* ZnBr2 (zinc dibromide) [I41/acd, #142]: rev-vdW-DF2 minimum Br-Zn distance 2.433 Å